First-principles data

Crystal  Symmetry  Theory  Remark  Heat of formation [eV atom⁻¹]  experimental value
ordered Ti₀.₅Zr₀.₅SiO₄  No. 119  SevenNet-l3i5 (machine-learned potential)  -  -2.92  -
CuCrS₂  No. 164  LDA  doubtful: it includes the strain energy of another functional's geometry  -0.54  -
Sc₃GaP₄  No. 8  PBEsol  -  -0.74  -
K2TaNbO6  P4mm  LDA  doubtful: it includes the strain energy of another functional's geometry  -3.06  -
CdNb₂Se₆  No. 136  rSCAN  doubtful: it includes the strain energy of another functional's geometry  -0.62  -
Ca₂CdSnCl₈  No. 99  optB88-vdW  -  -1.81  -
WCo2  Fd-3m  SevenNet-0 (machine-learned potential)  -  -0.10  -
ordered Hf₀.₂₅Zr₀.₂₅Ti₀.₅N  No. 160  PBE  -  -1.71  -
ThCr2Si2-type BaCo2As2  I4/mmm  AM05  doubtful: it includes the strain energy of another functional's geometry  -0.61  -
ordered In₀.₂₅Ga₀.₂₅Sc₀.₅N  No. 156  r2SCAN+rVV10  doubtful: it includes the strain energy of another functional's geometry  -1.16  -
TiRu₂NbO₈  No. 65  r2SCAN  -  -2.13  -
Tl₂Al₂SO₃  No. 166  r2SCAN  doubtful: it includes the strain energy of another functional's geometry  -1.99  -
Cs₂Tl₂MnO₄  No. 11  PBE+U  -  -1.42  -
cubic SrF₂  No. 225  PET-MAD-S 1.6+D3(BJ) (machine-learned potential)  -  -4.32  formation enthalpy -289 kcal/mol (298 K)
TiSiO₄  No. 65  r2SCAN  -  -3.08  -
Ti₃VWC₅  No. 160  PET-OMAD-S (machine-learned potential)  -  -0.67  -
Na₁₂In₂CuAgO₈  No. 38  MACE-MPA-0 (machine-learned potential)  -  -1.19  -
Sc7GaN8  C2/m  PBE  -  -1.64  -
ordered ZnGe₀.₂₅Si₀.₇₅N₂  No. 81  PET-OMAD-S (machine-learned potential)  -  -0.78  -
BaSrZrSnO6  P4/nmm  SevenNet-0+D3(BJ) (machine-learned potential)  -  -2.87  -
AgCu₅Sn₂  No. 6  PBE  -  0.05  -
InGa₅N₆  No. 8  PBEsol  -  -0.49  -
Ga₂BAs₂Sb  No. 8  PW91  doubtful: it includes the strain energy of another functional's geometry  -0.02  -
GaAlNSb  No. 25  PBEsol  -  -0.19  -